Calculated properties

We ran r²SCAN+rVV10 on the (001) surface of La5AuTe4 [I4/m] and found that its ΔE_O* (functional used in this run) is -1.90 eV.